First-principles data

| Crystal | Space group | Case | Functional | Remark | Result |
|---|---|---|---|---|---|
| Nb₂Pd | I4/mcm, tetragonal | - | OFR2 | - | density of states within about 0.2 eV of the Fermi level 1.098 states/eV per atom |
| Ti2TaGe | P4/mmm | (110) surface, 7.0 Å film | PBEsol | - | density of states within about 0.2 eV of the Fermi level 0.973 states/eV per atom |
| PdNiSn(100) slab | P2₁/m, monoclinic | 7.7 Å thick film | HSE06 | - | density of states within about 0.2 eV of the Fermi level 0.427 states/eV per atom |
| Au₅Zn₄Ge(110) slab | P4/mmm, tetragonal | 6.8 Å thick film | HSE06 | - | density of states within about 0.2 eV of the Fermi level 0.316 states/eV per atom |
| Co₂Ni₂Cu(10-10) slab | P-3m1, trigonal | 6.4 Å thick film | HSE06 | - | density of states within about 0.2 eV of the Fermi level 0.283 states/eV per atom; spin polarisation near the Fermi level -10.55 %; largest spin moment on one atom 2.205 μB |
| Sc2InSe | P63/mmc | (11-20) surface, 5.4 Å film | PBEsol | - | density of states within about 0.2 eV of the Fermi level 0.951 states/eV per atom |
| inverse Heusler Mn₂FeGa(110) slab | F-43m, cubic | 8.0 Å thick film | r2SCAN | - | density of states within about 0.2 eV of the Fermi level 0.719 states/eV per atom; spin polarisation near the Fermi level -5.12 %; largest spin moment on one atom 3.586 μB |
| Zr2Ge | - | (100) film, about 8 Å thick, with Sn for the outermost Ge | r2SCAN | - | density of states within about 0.2 eV of the Fermi level 1.077 states/eV per atom |
| TiRuRhZn | - | film, in (110) orientation,, ~9 Å thick | PBEsol | - | density of states within about 0.2 eV of the Fermi level 0.647 states/eV per atom |
| LaAu₂ZnAl | - | film, in (100) orientation,, ~8 Å thick | SOGGA | - | density of states within about 0.2 eV of the Fermi level 0.702 states/eV per atom |
| La₃Sb₂S(10-10) slab | P-3m1, trigonal | 7.7 Å thick film | r2SCAN | - | density of states within about 0.2 eV of the Fermi level 0.620 states/eV per atom |
| Bi₂SbGaTe₆ | Pm, monoclinic | - | r2SCAN+rVV10 | - | density of states within about 0.2 eV of the Fermi level 0.054 states/eV per atom |
| VSiSb(100) slab | P4/nmm, tetragonal | 8.8 Å thick film | LDA | - | density of states within about 0.2 eV of the Fermi level 0.723 states/eV per atom; spin polarisation near the Fermi level -3.81 %; largest spin moment on one atom 0.909 μB |
| Sc₄IrCoNi₂(11-20) slab | R-3m, rhombohedral | 11.1 Å thick film | PBEsol | - | density of states within about 0.2 eV of the Fermi level 0.608 states/eV per atom |
| AgZn₄(101) slab | I4/mmm, tetragonal | 8.2 Å thick film | r2SCAN | - | density of states within about 0.2 eV of the Fermi level 0.347 states/eV per atom |
| HfPdCuGa(110) slab | F-43m, cubic | 4.4 Å thick film | LDA | - | density of states within about 0.2 eV of the Fermi level 0.615 states/eV per atom |
| MgNi₅ | - | film, in (010) orientation,, ~11 Å thick | PBEsol | - | density of states within about 0.2 eV of the Fermi level 1.380 states/eV per atom; spin polarisation near the Fermi level -69.45 %; largest spin moment on one atom 0.576 μB |
| CuSn₄(100) slab | P4/nbm, tetragonal | 12.6 Å thick film | PBEsol+D3(BJ) | doubtful: the cells may differ in a second way, such as a distortion that only some of them made, so their differences needn't come from the stated change | density of states within about 0.2 eV of the Fermi level 0.427 states/eV per atom |
| CoNiCuAl₃(110) slab | P4mm, tetragonal | 8.1 Å thick film | LDA | - | density of states within about 0.2 eV of the Fermi level 0.465 states/eV per atom; largest spin moment on one atom 0.000 μB |
| Pt₆Zn₈Al(10-11) slab | R-3, rhombohedral | 11.7 Å thick film | LDA | - | density of states within about 0.2 eV of the Fermi level 0.355 states/eV per atom |
| MnFe₂Pt(100) slab | I4/mmm, tetragonal | 3.6 Å thick film | r2SCAN | not the ground state | density of states within about 0.2 eV of the Fermi level 0.856 states/eV per atom; spin polarisation near the Fermi level -53.44 %; largest spin moment on one atom 4.127 μB |
| V₆Mo₂Mn(001) slab | C2/m, monoclinic | 6.3 Å thick film | r2SCAN | - | density of states within about 0.2 eV of the Fermi level 1.065 states/eV per atom |
| Ru₂PtAl₃(100) slab | Cmmm, orthorhombic | 8.4 Å thick film | PBEsol | - | density of states within about 0.2 eV of the Fermi level 0.619 states/eV per atom |
| SnAs | I4mm, tetragonal | - | LDA+SOC | - | density of states within about 0.2 eV of the Fermi level 0.278 states/eV per atom; mean Fermi velocity 12.79 10⁵ m/s |